Simulation summary

Crystal & Space group & Functional & Remark & Energy of mixing ΔE$_{mix}$ (reference states: Zn$_{3}$SSe$_{2}$ and Zn$_{3}$STe$_{2}$, both in space group Cc) [meV per atom] \\
\hline
triclinic Zn$_{6}$S$_{2}$Te$_{3}$Se & P1 & OFR2 & doubtful: it includes the strain energy of another functional's geometry & 6.312 \\